r2SCAN+rVV10 gives ordered W0.5Mo0.5Te1.25S0.25Se0.5 [Cm] a lattice parameter along the a axis of 28.27 Å, a b lattice parameter of 3.432 Å and a unit-cell edge length c of 5.936 Å. DFT-PBEsol gives ordered Ga0.5Al0.5As0.5Sb0.5 [Pm] a lattice parameter along the a axis of 7.236 Å, a b lattice parameter of 4.179 Å and a unit-cell edge length c of 7.249 Å. DFT (r2SCAN) gives Sn5Si7 [Cm] a lattice parameter along the a axis of 18.23 Å, a b lattice parameter of 4.158 Å, a unit-cell edge length c of 8.373 Å and a lattice angle β of the conventional cell of 103.2 degrees. DFT-PBE predicts that ZnInAlS4 [R3m] has a lattice parameter along the a axis of 3.953 Å, a unit-cell edge length c of 32.50 Å, a calculated density of 3.800 g/cc, an average nearest-neighbor distance ⟨d_NN⟩ of 2.407 Å and a closest atom–atom distance of 2.284 Å. DFT-PBE predicts that TaWN2 [P-6m2] has a lattice parameter along the a axis of 2.913 Å, a unit-cell edge length c of 5.797 Å, a calculated density of 15.31 g/cc, an average nearest-neighbor distance ⟨d_NN⟩ of 2.214 Å and a closest atom–atom distance of 2.209 Å. DFT-PBEsol predicts that La2MnGa6 [Fm-3m] has a lattice parameter along the a axis of 8.881 Å, a calculated density of 7.122 g/cc, an average nearest-neighbor distance ⟨d_NN⟩ of 2.640 Å and a closest atom–atom distance of 2.493 Å. DFT-PBEsol predicts that a film, in (110) orientation, of aluminium (about 10 Å thick) has a lattice parameter along the a axis of 2.838 Å, a b lattice parameter of 4.014 Å, an average nearest-neighbor distance ⟨d_NN⟩ of 2.783 Å and a geometric thickness (center to center of the outermost atoms) of 8.379 Å. DFT-PBE predicts that ordered Ga0.5Al0.5P0.75As0.25 [Pmm2] has a lattice parameter along the a axis of 3.936 Å, a b lattice parameter of 7.871 Å and a unit-cell edge length c of 5.557 Å. DFT (r2SCAN) predicts that Al substituting for Sn (next to 3 Ge and 1 Si) in Sn2SiGe3 [P3m1] (1 in 8) has a lattice parameter along the a axis of 4.164 Å, a unit-cell edge length c of 10.29 Å, an avg. dopant–NN distance (4 neighbors) of 2.463 Å and a volume change per atom of -1.872 %. DFT-PBEsol gives ZrCuSi2 [P4/nmm] a lattice parameter along the a axis of 3.677 Å and a unit-cell edge length c of 8.953 Å. DFT-PBE gives Nb3W [Fm-3m] a lattice parameter along the a axis of 6.540 Å. DFT-PBE gives an oxygen-on-nitrogen substitution in TaNbCN [P3m1] (under -0.5% of biaxial strain in the (0001) plane, 11.1% O) a lattice parameter along the a axis of 3.020 Å, a unit-cell edge length c of 5.534 Å, an avg. dopant–NN distance (6 neighbors) of 2.288 Å and a volume change per atom of 0.383 %.